Calculated properties

the aqueous cleavage of the Si-Si bond of SiH(OH)-SiH2 in the ring SiH(OH)(SiH2)5 (a cluster model of amorphous silicon) by F⁻, 3 further explicit waters, etchant at 1 mol/L, associative path | ωB97M-V/SMD//B3LYP-D4 (remark: this method missed its lab check) | reactant-complex free energy at 25 °C, referenced to the free reactants 18.0 kJ mol⁻¹ | free energy of the Si–F bond-forming transition state TS1 relative to the isolated reactants at 25 °C 36.9 kJ mol⁻¹ | G(first intermediate, adduct) − G(separated reactants) at 25 °C 30.5 kJ mol⁻¹ | free energy of intermediate 2, with the bond cleaved and a new group on the centre, relative to the isolated reactants at 25 °C 35.7 kJ mol⁻¹ | ΔG‡ for H transfer via TS3 measured from the separated reactants at 25 °C 39.4 kJ mol⁻¹ | relative free energy of the product complex (PC) at 25 °C, with the sum of the isolated reactants set to zero -55.7 kJ mol⁻¹
amorphous InZnO_x (In/Zn = 1/2), O atom (neighbours Zn at 1.89 Å (which has 4 O), Zn at 1.96 Å (3 O), Zn at 1.99 Å (4 O), In at 2.44 Å (6 O); 3.7 Å from the defect) at an O vacancy holding one H (charge 0; as H on metal; the missing O was bonded to 1 In and 3 Zn; nearest metals Zn at 2.0 Å, Zn at 2.3 Å, Zn at 2.3 Å, In at 2.4 Å and Zn at 2.7 Å) | HSE06 on r2SCAN geometries (remark: a learned potential made the glass; it may ionize in a larger cell; this form is never the stable one in HSE06) | local s spin magnetization inside the PAW sphere 0.008 electrons | p-projected spin density integrated over the atomic PAW sphere 0.070 electrons
In at the Σ17 (530)/[001] STGB of body-centered cubic Mo, one solute atom per 0.87 nm² | PBEsol (remark: the same calculation in r2SCAN missed its lab check) | segregation energy at the most stable site, relative to a substitutional site in bulk Mo (negative = favorable segregation) -0.74 eV
hydroxylated hexagonal La2O3(0001) surface with 10.0 OH/nm², band of the O-H stretch of weakly hydrogen-bonded OH bonded to three La (the lower in wavenumber of 2 such; one mode per cell) at the reacting site before the step O-H* + HfCl4 → O-HfCl3* + HCl, 1.2 nm² cell | r2SCAN+rVV10 (remark: such values missed their lab check in r2SCAN+rVV10; one of several forms of this termination) | harmonic vibrational frequency 3719 cm-1 | harmonic freq. (deuterated, H → D) 2706 cm-1
amorphous indium gallium zinc oxide with an atomic ratio of In:Ga:Zn = 1:3:2, O atom (neighbours Ga at 1.85 Å (which has 4 O), Ga at 1.89 Å (4 O), Ga at 1.98 Å (5 O), In at 2.49 Å (6 O); 2.43 Å from the defect) at an O vacancy (charge +2; the missing O was bonded to 1 In, 2 Ga and 1 Zn; nearest metals In at 2.0 Å, Ga at 2.3 Å, Zn at 2.4 Å, Ga at 2.4 Å and In at 2.7 Å) | HSE06 ΔSCF on r2SCAN geometries (remark: not checked against measurements; a learned potential made the glass; includes a lasting rearrangement of the glass; without the cell's charged background, about 0.2 eV higher per unit of positive charge) | O 1s BE shift vs. mean O BE of the defect-free film 0.87 eV
amorphous SiO2 with an OH coverage of 4.1 nm⁻², etch step (*O)SiF3 + HF(g) → *OH + SiF4(g) (HF breaking the last Si-O back bond; once the site has reacted with 2 HF), at a site where one Si atom starts bonded to F at 1.56, F at 1.57, F at 1.57, O at 1.60 Å, 1.45 nm² cell | transition-state theory on RPBE//r2SCAN+rVV10 (remark: r2SCAN+rVV10 missed its lab check on barriers; a lower path may exist; one patch of a glass that a learned potential made; one site of one small amorphous model; the surface is metastable, as it has a lower form) | lg(k/s⁻¹) at 25 °C, reactant already adsorbed -9.3 | lg(k/s⁻¹) at 250 °C, reactant already adsorbed -0.1
amorphous indium gallium zinc oxide with an atomic ratio of In:Ga:Zn = 2:3:1, O atom (bonded to 1 In and 2 Ga; 3.44 Å from the defect) at an O vacancy holding one H (charge +1; as H on metal; the missing O was bonded to 3 In; nearest metals In at 2.0 Å, In at 2.1 Å, In at 2.4 Å, Ga at 3.1 Å and Zn at 3.3 Å) | r2SCAN (remark: not checked against measurements; a learned potential made the glass; without the cell's charged background, about 0.2 eV higher per unit of positive charge; with the core hole its sign may differ) | ΔEB(O 1s, initial state) with respect to the pristine-film O average -0.51 eV | initial-state ΔBE(O 1s) vs. the same atom without the defect -0.07 eV
wurtzite GaN with Lu on 33.3% of the cation sites, (0001) film at +1% biaxial strain, one quasi-random Ga32Lu16N48 cell, lowest unconstrained path found for polarization reversal in 48 formula units | PBEsol (remark: not checked against measurements) | energy barrier for polarization reversal 66.7 meV per formula unit
T-phase (P42/nmc) Hf0.5Zr0.5O2 (101) film with 5 layers of metal ions and vacuum on both sides, indexed on a 3.6 × 3.6 × 5.2 Å cell, Hf and Zr in alternate planes, with 1 × (O replaced by 2 Cl) on each face per 45 Å² cell | r2SCAN+rVV10 (remark: not checked against measurements; the bare film is only metastable) | reaction energy ΔEr of the pristine film with HCl, releasing H2O, per O replaced by 2 Cl (negative if favourable) -2.262 eV | IP − IP_bare (each from the bulk valence band edge and averaged over both faces) 1.09 eV
cubic Y2O3, point defect Zn_Y, on the Y site with 6 O neighbours at a mean 2.28 Å, net spin 1 μB at charge 0 and 0 μB at charge -1 | DD-r2SCAN (remark: the same atoms are lower as another defect; such values missed their lab check) | relaxation energy in charge state 0, from the equilibrium geometry of charge state -1 1.21 eV | Huang–Rhys factor on the q = 0 potential energy surface, starting from the q = -1 structure 33 | energy of the effective phonon mode at charge 0, 1D configuration coordinate for the 0/-1 transition 32 meV | relaxation energy in charge state -1, from the equilibrium geometry of charge state 0 1.34 eV | Huang–Rhys factor on the q = -1 potential energy surface, starting from the q = 0 structure 35 | energy of the effective phonon mode at charge -1, 1D configuration coordinate for the 0/-1 transition 34 meV
monoclinic HfO2, C_O–La_Hf complex, on the O site with 4 Hf neighbours at a mean 2.20 Å, net spin 1 μB at charge 0 and 0 μB at charge -1 | HSE06 (remark: such values missed their lab check) | luminescence band width at 0 K for capture of an electron by the defect with charge 0 0.51 eV
hydroxylated rutile SnO2(110), with 4.7 terminal OH and 4.7 bridging OH per nm², reaction O-H* + O-SnI3* → (O)2SnI2* + HI (later ligand exchange; following O-H* + SnI4 → O-SnI3* + HI; the grafted Sn is bonded to one O and one OH of the surface), 1.29 nm² cell | rev-vdW-DF2//r2SCAN+rVV10 (remark: r2SCAN+rVV10 missed its lab check on barriers; a lower path may exist; sensitive to the slab's thickness; the saddle may be that of another motion) | E_act 1.07 eV | Ea,rev (largest minimum-to-saddle rise) 0.05 eV | overall energy barrier including desorption (largest rise from any state to a later one) 1.27 eV
LaF3 (0001) surface, ligand transfer F* + HfCl4 → Cl* + HfFCl3, which hands Cl to a top La atom (originally bonded to 9 F), 1.33 nm² cell | ωB97M-V//r2SCAN+rVV10 (remark: r2SCAN+rVV10 missed its lab check on barriers; a higher saddle may lie on the way; a lower path may exist) | barrier height measured from the adsorbed state 0.58 eV | energy of the transition state relative to the isolated reactants -1.59 eV | backward barrier from the adsorbed product state 0.72 eV | overall barrier including desorption (largest rise from any state to a later one) 1.90 eV
Ga2O3 with an amorphous structure, O atom (bonded to 3 Ga at 1.84 to 2.10 Å) (the higher in coupling of 2 such), defect-free, quenched sample 7 | HSE06 on r2SCAN geometries (remark: such values missed their lab check; a learned potential made the glass) | C_Q(¹⁷O) 6.13 MHz
ZrN (Fm-3m), Sb on N's site | r2SCAN (remark: not checked against measurements) | dissolution energy of Sb with bulk Sb and N2 as reference states 9.55 eV
gas-phase dissociation BMe2(NC4H8) → BMe(NC4H8) + CH3, ligand: pyrrolidino | CCSD(T)//ωB97X-D3(BJ) (remark: not checked against measurements) | bond dissociation energy at 0 K 4.39 eV
dissociative electron attachment to gas-phase GaCl2(NiPr2) forming NiPr2⁻ and GaCl2 | B2GP-PLYP-D3(BJ)//ωB97X-D3(BJ) (remark: not checked against measurements) | thermodynamic energy threshold E_thr at 0 K 2.53 eV
fcc Ir Σ27 (1 -4 1)/(-11 -4 5) asymmetric grain boundary (θ = 35.4°) with interstitial O, site ranked 40 of 123 from the most stable by a learned potential, 1.06 solute atoms per nm² | r2SCAN + Landauer transport (remark: this method missed its lab check on pure metals' clean boundaries; the solute changed the boundary's structure) | RA_doped − RA_clean 0.034 fΩ m² | RA product 0.656 fΩ m² | R̄ (incident from (1 -4 1) grain) 57.6 % | R̄ (incident from (-11 -4 5) grain) 56.8 % | specific Landauer conductance (per unit area) 0.8715 ×10¹⁵ S/m²
subsurface interstitial P under the Si-terminated hexagonal MoSi2(10-11) surface, 1.4 P atoms/nm², most stable site 2.15 to 4.3 Å deep | BEEF-vdW on rescaled rev-vdW-DF2 geometries (remark: the same calculation in rev-vdW-DF2 missed its lab check on pure metals; metastable, as a structure with a displaced host atom lies over 1 eV lower) | incorporation energy of P with μ_P = E(PH3) − 3/2 E(H2) (gas-phase molecules, negative when exothermic) 4.25 eV | energy difference ΔE with respect to P at the surface adsorption site 5.54 eV
InAl3As4 (P-43m, No. 215), point defect H_As, an ordered alloy | r2SCAN | closest hydrogen–aluminum distance, charge state +2 1.75 Å | displacement of H from the lattice site in charge state +2 0.99 Å | closest hydrogen–aluminum distance, charge state 0 1.87 Å | displacement of H from the lattice site in charge state 0 1.34 Å | closest hydrogen–aluminum distance, charge state -1 1.56 Å | displacement of H from the lattice site in charge state -1 1.17 Å
amorphous In-Zn oxide (In:Zn = 2:1), In atom (neighbours O at 2.04, 2.15, 2.16, 2.21 and 2.24 Å; nearest metal Zn at 3.15 Å; 2.49 Å from the defect) at an O vacancy (charge +2; the missing O was bonded to 3 In and 1 Zn; nearest metals Zn at 2.0 Å, In at 2.4 Å, In at 2.5 Å, In at 2.6 Å and In at 3.3 Å) | r2SCAN (remark: such values missed their lab check, which had only other elements; a learned potential made the glass) | indium-115 quadrupolar coupling C_Q -172 MHz | η (EFG) 0.35
Al(N(CH3)2)2(Me-amd) adsorbed on Al-terminated Ni2Al3(10-11), Me-amd: N,N'-dimethylacetamidinate | detailed balance with unit sticking on optB88-vdW//rev-vdW-DF2 (remark: the same calculation in rev-vdW-DF2 missed its lab check on binding energies) | log10 of the thermal desorption rate constant k_des in s⁻¹ at 200 °C -11.8 | log10 of the thermal desorption rate constant k_des in s⁻¹ at 300 °C -5.8 | log10 of the thermal desorption rate constant k_des in s⁻¹ at 400 °C -1.5
FeF3 (bulk) (R-3c), etch reaction FeF3(s) + Hacac(g) → FeF2(acac)(g) + HF(g) | ωB97M-V//r2SCAN+rVV10 (remark: only r2SCAN+rVV10 has a lab check's verdict) | overall energy of reaction per atom etched 1.89 eV
ZnSe (F-43m), Se vacancy at the Zn core of the 30° Shockley partial, Burgers vector 1/6⟨112⟩, line along ⟨110⟩, glide plane (111), core structure: glide set, unreconstructed, one defect per 16.0 Å of line | r2SCAN (remark: not checked against measurements) | (0/-2) transition level above the bulk valence band maximum for the defect at the dislocation core 1.18 eV | +2/0 charge-state transition energy in the bulk crystal, away from the dislocation, referenced to the bulk valence band edge 1.04 eV
Si (Fd-3m) with Be on 3.12% of the Si sites (1.5×10²¹ cm⁻³), periodic array of neutral dopants, at the undoped r2SCAN lattice, no spin-orbit coupling | LAK on r2SCAN geometries (remark: not checked against measurements; the band is ill-defined at some k-points) | doped-to-undoped band velocity ratio at the Fermi surface, corrected for supercell band folding 0.98 | spectral weight retained by the unfolded band at EF 72 % | Be contribution to the band at the Fermi level 6.6 % | contribution of the replaced host atom to the band at the Fermi surface before doping 3.1 %
dissociation of an isolated SeH(NiPr2) molecule into Se(NiPr2) and H⁻ upon capture of a free electron | r2SCAN-D4//ωB97X-D3(BJ) (remark: not checked against measurements) | thermodynamic energy threshold E_thr at 0 K 1.79 eV
(2×2)-O/Ru(0001) (0.25 ML, hcp hollow), Nb atom (bonded to 5 Cl, and to O of the surface) of intact adsorbed NbCl5, coverage 0.99 per nm² | r2SCAN ΔSCF on r2SCAN+rVV10 geometries (remark: its lab check passed, but had no case like this; its calibration, in a metal, may not carry over; less sure for a transition metal in a compound) | BE(Nb 3d5/2) relative to the Fermi edge with single-line experimental calibration 205.02 eV
Ag-doped antipolar orthorhombic Pbca HfO2 with 6.25% Ag on the cation sites and 4.69% charge-compensating O vacancies on the O sites, stress-free, one quasi-random Hf30Ag2O61 cell | r2SCAN+rVV10 | V/N_cation 33.10 Å^3
AlN (P63mc, No. 186), periodically ordered alloy containing 1 Sb_N per 8 N lattice sites, wurtzite structure, neutral Al8N7Sb cell of symmetry P3m1, in shear on (10-10) along [-12-10], other stresses relaxed | r2SCAN | τ_true at shear strain γ = 1.4% 1.27 GPa | τ_true at shear strain γ = 3.5% 3.17 GPa | τ_true at shear strain γ = 7% 6.08 GPa | τ_true at shear strain γ = 10.5% 8.44 GPa | τ_true at shear strain γ = 14% 9.69 GPa | τ_true at shear strain γ = 17.5% 9.71 GPa
theta-Al2O3, Hf_Al–Hf_Al complex, charge +1, spin 1/2, on the Al site with 6 O at a mean 1.93 Å and the Al site with 6 O at a mean 1.93 Å, about Cs symmetry, nucleus: O with 2 Al at 1.79 to 1.94 Å and 2 Hf at 2.15 to 2.16 Å, 2.15 Å from the atom with the most spin | r2SCAN on HSE06 geometries (remark: in a test radical the isotropic part was over 25% off the all-electron value) | ¹⁷O hyperfine coupling (Axx + Ayy + Azz)/3 -3.64 MHz | A_dip(¹⁷O) (A∥ = A_iso + 2A_dip) -4.45 MHz
InSe monolayer, free-standing, with one top-side Se point vacancy and one Sr atom | r2SCAN+rVV10 (remark: this method missed its lab check) | ETS (through-sheet penetration, free atom = 0) -1.93 eV | energy of the penetration transition state referenced to bulk Sr 0.05 eV | saddle-point energy for permeation through the sheet, relative to an adatom on the pristine sheet -0.47 eV
amorphous-phase Y2Si2O7, reaction Si-O + HF → Si-F + H-O of one molecule with one Si-O bond, lowest found in a search over such bonds | r2SCAN+rVV10 (remark: barely checked against measurements; a learned potential made the glass; probably about 0.2 eV too low, to judge by coupled cluster on molecules; the search is unsure in glasses with a metal; the molecule may have easier ways to react; the attacked bond doesn't fully break) | E(TS) − E(free molecule) − E(empty glass) -0.04 eV